Computed values

r2SCAN on HSE06 geometries predicts that a P atom occupying a Hf lattice site in monoclinic hafnium(IV) oxide (P21/c, monoclinic) (charge 0, spin 1/2, about C1 symmetry, nucleus: Hf with 7 O at 2.03 to 2.23 Å, 3.44 Å from the atom with the most spin) (remark: this charge is never the stable one) has a spin-up minus spin-down electron count in the atom's Voronoi cell of 0.008 electrons.
PBEsol on HSE06 geometries gives Fe at an interstitial site in elemental silicon (charge 0, spin 1, about Td symmetry, nucleus: Si with 4 Si at 2.35 to 2.36 Å, 4.72 Å from the atom with the most spin, mean of 4 alike) a spin-up minus spin-down electron count in the atom's Voronoi cell of -0.005 electrons.
HSE06 hybrid DFT predicts that a pair made of a B atom occupying a C lattice site and O at an interstitial site in 4H-carborundum (P63mc, hexagonal) (4H polytype, charge 0, spin 1/2, on the hexagonal site of C, about Cs symmetry, nucleus: Si with 3 C at 1.87 to 1.89 Å and 1 B at 1.89 Å, 1.89 Å from the atom with the most spin, mean of 2 alike) (remark: this charge is never the stable one) has a spin-up minus spin-down electron count in the atom's Voronoi cell of 0.014 electrons, a local s-channel spin population (PAW-sphere projection) of -0.002 electrons, a p-orbital spin population in the atom's PAW sphere of -0.005 electrons and a d-orbital spin population in the atom's PAW sphere of 0.009 electrons.
r2SCAN on HSE06 geometries gives a pair made of a C atom occupying an O lattice site and a Ga atom occupying a Si lattice site in α-quartz silicon(IV) oxide (charge -1, spin 1, about C1 symmetry, nucleus: C with 1 Si at 1.77 Å and 1 Ga at 1.89 Å, part of the defect and with the most spin) a spin-up minus spin-down electron count in the atom's Voronoi cell of 1.706 electrons.
PBEsol on HSE06 geometries predicts that a vacancy of N next to interstitial H in β-Si3N4 (P63/m) (charge +1, spin 1/2, on the N site with 3 Si at a mean 1.73 Å, about Cs symmetry, nucleus: Si with 1 H at 1.54 Å and 3 N at 1.70 to 1.71 Å, 3.38 Å from the atom with the most spin) (remark: this charge is never the stable one) has a spin-up minus spin-down electron count in the atom's Voronoi cell of 0.081 electrons.
PBEsol on HSE06 geometries predicts that Mg on Zn's site next to interstitial F in InGaZnO4 (P2/m) (Ga and Zn ordered in rows, charge 0, spin 1/2, about C1 symmetry, nucleus: F with 1 Ga at 1.85 Å and 1 Mg at 1.88 Å, part of the defect, 2.26 Å from the atom with the most spin) (remark: a lower, rearranged state exists) has a spin-up minus spin-down electron count in the atom's Voronoi cell of 0.041 electrons.